Calculated properties

Task: estimate the r²SCAN+rVV10 result for the reaction O-H* + HfCp(NMe2)3 → O-Hf(C5H5)(NMe2)2* + HNMe2 (HfCp(NMe2)3 = (cyclopentadienyl)tris(dimethylamido)hafnium) on Cu2O(100) with 5.6 bridging OH per nm² (a model of copper's native oxide) (1.43 nm² cell) (remark: not checked against measurements).
Answer: energy of the adsorbed products relative to the separated reactants -1.89 eV, overall reaction energy, separated reactants to separated products -1.66 eV and E_des of the gaseous product 0.23 eV

Task: estimate the r²SCAN+rVV10//rev-vdW-DF2 result for IrF6* + Al* → IrF5* + AlF* on Ir(111) (remark: this method puts whole depositions too far uphill).
Answer: ΔE_rxn (species adsorbed separately) -3.24 eV

Task: estimate the rev-vdW-DF2 result for the surface reaction CHOH_ads → CH_ads + OH_ads on CoSi2(111), Si termination (remark: not checked against measurements).
Answer: ΔE_rxn (species adsorbed separately) -0.37 eV

Task: estimate the r²SCAN+rVV10//rev-vdW-DF2 result for PF2* → PF* + F* on Mo(110) (remark: not checked against measurements).
Answer: ΔE_rxn (species adsorbed separately) -1.41 eV

Q: What does rev-vdW-DF2 give for RhCl(CO)* → RhCl* + CO* on Rh(111) precovered with 6.0 N atoms/nm² (periodic surface cell of 1.01 square nanometres) (remark: this method puts whole depositions too far uphill; the layer has a lower arrangement that the search missed)?
A: The ΔE_rxn (species adsorbed separately) is -0.06 eV.

Task: estimate the optB88-vdW//rev-vdW-DF2 result for the reaction CH2C(C)CH* → CH2CC* + CH* on Ru(10-11) (remark: not checked against measurements).
Answer: ΔE_rxn (species adsorbed separately) -0.82 eV

Q: What does optB88-vdW//r²SCAN+rVV10 give for the reaction [C2H3O2]* + MoOF4 → F* + [C2H3O2]MoOF3* at a full inhibitor layer of acetic acid (bound by AcOH + OH* → C2H3O2* + H2O; 5.4 per nm²), less one molecule per cell, on amorphous Al2O3 surface with an OH density of 7.2 nm⁻² (1.11 nm² periodic slab model) (remark: not checked against measurements; in the adsorbed product the ligand only bridges to the surface; one patch of a glass that a learned potential made; the reference layer relaxed to a lower form; the slab has a lower form)?
A: The energy of the adsorbed products relative to the separated reactants is -0.81 eV.

Q: What does optB88-vdW//rev-vdW-DF2 give for the reaction TiBr4* + SiCl3* → TiBr3* + SiBrCl3* on Si-terminated TiSi(210) (axes b < c < a) (remark: this method puts whole depositions too far uphill)?
A: The ΔE_rxn (species adsorbed separately) is 1.48 eV.

Q: What does r²SCAN+rVV10//rev-vdW-DF2 give for the reaction H2* + Cl* → HCl* + H* on Si-terminated MnP-type RhSi(011) (axes b < a < c) (remark: not checked against measurements)?
A: The ΔE_rxn (species adsorbed separately) is 0.77 eV.

Task: estimate the rev-vdW-DF2//r²SCAN+rVV10 result for the etch step (*Si)SiCl3 + *Si-Cl → *Si-*Si + SiCl4(g), where the two that stay were already bonded before the step (SiCl4 leaving, with a neighbour's Cl; once the site has reacted with 2 HCl) on (2×1)-reconstructed Si(100) carrying one Cl on every dimer atom (in-plane supercell area: 1.18 nm2) (remark: r2SCAN+rVV10 missed its lab check on desorption; includes the strain of a crowded layer).
Answer: E_rxn to the isolated products 0.93 eV and desorption energy of the volatile product 0.30 eV

Task: estimate the r²SCAN+rVV10 result for the reaction Sn (adatom) + Ge (top layer) → Sn (top layer) + Ge (adatom) (an adatom's exchange into the top layer) on clean Si(001)-2×1 whose outermost atomic layer is Ge (2.36 nm² simulation cell) (remark: not checked against measurements).
Answer: reaction energy (ΔE_rxn) 0.41 eV and ΔE to the best-site product found 0.20 eV

Q: What does RPBE//rev-vdW-DF2 give for the surface reaction CH3CH(CH3)NCHCNC(CH2)CH3_ads → CH3CH(CH3)NCHC_ads + CH3C(CH2)N_ads on NiSi2(111), Si termination (remark: not checked against measurements)?
A: The ΔE_rxn (species adsorbed separately) is -0.10 eV.

Q: What does rev-vdW-DF2 give for SiHI3_ads → SiI3_ads + H_ads on silicon-terminated TaSi2(10-12) (remark: not checked against measurements)?
A: The ΔE_rxn (species adsorbed separately) is -1.21 eV.

Q: What does r²SCAN on r²SCAN+rVV10 geometries give for the reaction Zn-O + H2O → Zn-OH + H-O of one molecule with one Zn-O bond in a-Zn2SiO4 (attack at Zn in 5-fold O coordination, breaking a typical 2.07 Å bond to O, which has 1 Si and 3 Zn nearest neighbors and bond angles of 96°, 117° and 121° with that bond) (remark: the same calculation in r2SCAN+rVV10 missed its lab check on reaction energies; a learned potential made the glass; other bonds change too; the search is unsure in glasses with a metal)?
A: The reaction energy ΔE referenced to the isolated molecule and the bare glass, negative if favorable is 0.43 eV.

Q: What does RPBE//rev-vdW-DF2 give for the reaction ScCp2Cl* + H* → ScCp2* + HCl* on Al/Sc-terminated Al3Sc(111) (remark: this method puts whole depositions too far uphill)?
A: The ΔE_rxn (species adsorbed separately) is 2.06 eV.

Q: What does optB88-vdW//rev-vdW-DF2 give for CHCHO* → C2H2* + O* on W(110) (remark: not checked against measurements)?
A: The ΔE_rxn (species adsorbed separately) is -2.63 eV.

Q: What does r²SCAN+rVV10//rev-vdW-DF2 give for Al(C2H5)Cl2* → AlCl2* + C2H5* on Al/Ni-terminated NiAl(110) (remark: this method puts whole depositions too far uphill)?
A: The ΔE_rxn (species adsorbed separately) is 0.49 eV.

Task: estimate the rev-vdW-DF2 on r²SCAN+rVV10 geometries result for the reaction Si-O + H2O → Si-OH + H-O of one molecule with one Si-O bond in non-crystalline SiO2 with 1 mol of OH per 6 mol of Si (simulation cell Si36O75H6) (local geometry of one site selected for a low transition state: Si–O 1.64 Å, Si–O–Si 120°, 4 O nearest neighbours at the attacked Si, 2 Si at the leaving O) (remark: the same calculation in r2SCAN+rVV10 missed its lab check on reaction energies; the glass is a bond-switching model).
Answer: reaction energy ΔE referenced to the isolated molecule and the bare glass, negative if favorable -0.37 eV

Q: What does rev-vdW-DF2//r²SCAN+rVV10 give for the reaction O-SiH(NMe2)2* + O → O-Si(NMe2)2* + OH (hydrogen abstraction by a radical; following O-H* + SiH(NMe2)3 → O-SiH(NMe2)2* + HNMe2; the grafted Si is bonded to one O of the surface) on alpha-cristobalite SiO2 (101) surface, single silanol coverage 4.9 /nm² (1.63 nm² simulation cell) (remark: not checked against measurements; other bonds change too)?
A: The reaction energy ΔE, separated reactants → separated products is -0.76 eV.

Task: estimate the optB88-vdW//r²SCAN+rVV10 result for the reaction O-H* + MoO2Cl2 → O-MoO2Cl* + HCl at a full inhibitor layer of butanethiol (bound by BuSH + OH* → C4H9S* + H2O; 3.1 per nm²), less one molecule per cell, on amorphous Ta2O5 surface with an OH density of 4.7 nm⁻² (1.27 nm² periodic slab model) (remark: not checked against measurements; one patch of a glass that a learned potential made; the separated products may be too high; the slab has a lower form).
Answer: overall reaction energy, separated reactants to separated products -0.44 eV

Q: What does RPBE//rev-vdW-DF2 give for CH3CH2CH3_ads → CH3CH2CH2_ads + H_ads on aluminum-terminated Al3Ta(110) (remark: not checked against measurements)?
A: The ΔE_rxn (species adsorbed separately) is 0.77 eV.

Q: What does HSE06-D3(BJ)//r²SCAN+rVV10 give for the reaction Ru(tmm)(CO)3 → Ru(tmm)(CO)2* + CO (Ru(tmm)(CO)3 = tricarbonyl(trimethylenemethane)ruthenium) at a full inhibitor layer of butanethiol (bound by BuSH + OH* → C4H9S* + H2O; 3.0 per nm²) on hydroxylated m-ZrO2(-111) with 4.5 × 10¹⁴ bridging OH/cm² (1.33 nm² periodic slab model) (remark: not checked against measurements)?
A: The energy of the adsorbed products relative to the separated reactants is 1.01 eV.

Q: What does rev-vdW-DF2 give for MoBr4_ads → MoBr3_ads + Br_ads on silicon-terminated Mo3Si(110) (remark: this method puts whole depositions too far uphill)?
A: The ΔE_rxn (species adsorbed separately) is -0.58 eV.

Q: What does HSE06-D3(BJ)//r²SCAN+rVV10 give for the reaction O-H* + MoCl5 → O-MoCl4* + HCl at a full inhibitor layer of ethanol (bound by EtOH + OH* → C2H5O* + H2O; 3.4 per nm²) on amorphous MoO3 with an OH density of 4.1 nm⁻², as a model of native Mo oxide (1.46 nm² periodic slab model) (remark: not checked against measurements; one patch of a glass that a learned potential made)?
A: The overall reaction energy, separated reactants to separated products is -0.07 eV.

Task: estimate the r²SCAN+rVV10//rev-vdW-DF2 result for the fragmentation Ta(CH3OH)(CH3O)2(NH)(a) → Ta(CH3O)2(NH)(a) + CH3OH(a) on (10-11)-oriented ε-TaN with nitrogen termination (remark: this method puts whole depositions too far uphill).
Answer: ΔE_rxn (species adsorbed separately) -0.72 eV

Q: What does rev-vdW-DF2 on r²SCAN+rVV10 geometries give for the reaction Si-H + HCl → Si-Cl + H2 of one molecule with one Si-H bond in amorphous hydrogenated silicon carbide (a-SiC:H) containing 42 at.% hydrogen (Si40C44H60 model) (one 1.49 Å bond chosen for a low-energy saddle point, first coordination shell 1 H + 3 C around the attacked Si and 1 Si around the leaving H) (remark: the same calculation in r2SCAN+rVV10 missed its lab check on reaction energies; the glass is a bond-switching model)?
A: The reaction energy E_rxn (w.r.t. the isolated molecule and bare glass, by-product outgassed, negative if downhill) is -0.84 eV.

Task: estimate the r²SCAN+rVV10//rev-vdW-DF2 result for the splitting of cyclo[CH2CH2CH2CH2CH] into cyclo[CH2CH2CH2CHCH] and atomic hydrogen on silicon-terminated tetragonal MoSi2(112) (all species adsorbed) (remark: not checked against measurements).
Answer: ΔE_rxn (species adsorbed separately) 0.10 eV

Q: What does rev-vdW-DF2//r²SCAN+rVV10 give for the reaction Ge-H* + SiH3Cl → Ge-SiH2Cl* + H2 on Ge(100)-2×1:H, with a single H on every dimer atom (1.28 nm² periodic slab model) (remark: not checked against measurements)?
A: The energy of the adsorbed products relative to the separated reactants is -0.45 eV, the overall reaction energy, separated reactants to separated products is -0.40 eV and the E_des of the gaseous product is 0.04 eV.

Task: estimate the r²SCAN+rVV10 result for the etch step *AgCl + *Cl → AgCl2(g) (the Ag is an adatom, and takes Cl from the terrace) on Ag(111) with 3.5×10¹⁴ cm⁻² Cl adsorbed on the terrace (in-plane supercell area: 1.15 nm2) (remark: not checked against measurements).
Answer: E_rxn to the adsorbed product (lowest-energy configuration found) -0.33 eV

Task: estimate the RPBE//r²SCAN+rVV10 result for the etch step *NbCl2 + *Cl → NbCl3(g) (the Nb is an adatom, and takes Cl from the terrace) on Nb(110) with 0.8×10¹⁴ cm⁻² Cl adsorbed on the terrace (in-plane supercell area: 1.23 nm2) (remark: not checked against measurements; the open-shell product is less sure).
Answer: E_rxn to the isolated products 3.84 eV, desorption energy of the volatile product 3.38 eV and product desorption energy, starting from its lowest-energy adsorption mode found 3.37 eV

Q: What does RPBE//rev-vdW-DF2 give for the decomposition CH3CHO* → CH3CO* + H* over Ni-terminated δ-Ni2Si(100), indexed with b < a < c (remark: not checked against measurements)?
A: The ΔE_rxn (species adsorbed separately) is -0.09 eV.

Q: What does r²SCAN+rVV10 give for the reaction Si-C + HF → Si-F + H-C of one molecule with one Si-C bond in a-SiCN:H with 21 at.% H (modeled as Si46N32C26H28) (averaged over 3 representative bonds) (remark: this method missed its lab check on reaction energies; the glass is a bond-switching model; this glass's gap and easiest reactions may be those of defects; many such bonds gave no path)?
A: The reaction energy ΔE referenced to the isolated molecule and the bare glass, negative if favorable is 0.06 eV.